Computed values

formula, system, theory, remark, ¹H isotropic hyperfine coupling constant [MHz], ¹H hyperfine interaction along the principal axis of weakest coupling [MHz], A_mid(¹H) (hyperfine principal value of intermediate magnitude) [MHz], strongest principal hyperfine coupling to the hydrogen-1 nucleus [MHz]
underdense amorphous InGaZnO4 of density 4.75 g/cm³, "H atom (nearest O at 0.973 and 2.36 Å; its O has Ga at 2.07 Å (which has 5 O), Zn at 2.15 Å (4 O), In at 2.32 Å (5 O)) at interstitial H (charge 0; as a hydroxyl; nearest metals Ga at 2.4 Å, Zn at 2.6 Å, In at 2.7 Å, Ga at 3.2 Å and Zn at 3.2 Å)", HSE06 on r2SCAN geometries, not checked against measurements; a learned potential made the glass; it may ionize in a larger cell, 0.0, -1.0, -1.3, 2.5